Simulation summary

Compound  Space group  Theory  Relative energy vs. the C2 polymorph [meV atom⁻¹]
SiO2  P6222  DFT-PBEsol  -24.88